DFT results

HSE06 (relaxed in HSE06) run on one Cl atom replacing one O atom in a-InGaZnO₄ at a reduced density of 5.53 g/cm³, O position, pre-defect bond distances (Å): 2.07 (Zn), 2.09 (In), 2.15 (In), 2.17 (Zn) (remark: a learned potential made the glass; not checked against measurements; one site in one model) finished: (1+/1−) transition level below the conduction band = -0.36 eV